{"formula": "BaGe2O3", "sg": "No. 74", "xc": "SevenNet-l3i5 (machine-learned potential)", "lowest optical phonon at the zone centre (negative if imaginary) [cm⁻¹]": 46.19}
{"formula": "ordered In0.5Al0.5BN2", "sg": "No. 82", "xc": "HSE06", "remark": "without LO-TO splitting", "top optical phonon [cm⁻¹]": 875}
{"formula": "ordered YPd2Al0.5Ga1.5", "sg": "No. 38", "xc": "HSE06", "volume [Å³ per atom]": 18.4}
{"formula": "hcp ruthenium metal", "sg": "No. 194", "case": "ε = +3% along [11-20], all other strain components zero", "xc": "PET-OMAD-S (machine-learned potential)", "lowest optical phonon at the zone centre (negative if imaginary) [cm⁻¹]": 203.2}
{"formula": "CsSnTeS2", "sg": "No. 1", "xc": "HSE06", "energy of formation [eV per atom]": -0.67}
{"formula": "CaBePH", "sg": "No. 156", "xc": "r²SCAN", "energy of formation [eV per atom]": -0.89}
{"formula": "Rh3Pt", "sg": "I4/mmm", "xc": "r²SCAN", "volume [Å³ per atom]": 14.1}
{"formula": "Mg2ZnAs2", "sg": "No. 156", "xc": "r²SCAN", "volume [Å³ per atom]": 20.0}
{"formula": "CsNCO", "sg": "No. 160", "xc": "HSE06", "calculated band gap [eV]": 5.49}
{"formula": "TaNbSi", "sg": "No. 69", "xc": "PET-OMAD-S (machine-learned potential)", "lowest optical phonon at the zone centre (negative if imaginary) [cm⁻¹]": 89.99}
{"formula": "Ba2NaIn", "sg": "No. 71", "xc": "BEEF-vdW", "density of states within about 0.4 eV of the Fermi level [states/eV per atom]": 1.003}
{"formula": "Ti2Co", "sg": "No. 139", "case": "at 8 GPa", "xc": "PBEsol", "density of states within about 0.2 eV of the Fermi level [states/eV per atom]": 0.842, "mean Fermi velocity [10⁵ m/s]": 2.788, "spin polarisation near the Fermi level [%]": 4.16, "largest spin moment on one atom [μB]": 0.165}
{"formula": "CsRbZn2P2", "sg": "P-3m1", "xc": "LDA", "remark": "doubtful", "mean electron mass [electron masses]": 0.36}
{"formula": "Ir2CrGaO8", "sg": "No. 71", "xc": "PBEsol", "bulk modulus [GPa]": 250}
{"formula": "KLu2NbO6", "sg": "No. 146", "xc": "SOGGA", "remark": "doubtful: it includes the strain energy of another functional's geometry", "energy of formation [eV per atom]": -2.98}
{"formula": "V4SnB2Se", "sg": "No. 187", "xc": "PBEsol", "bulk modulus [GPa]": 168}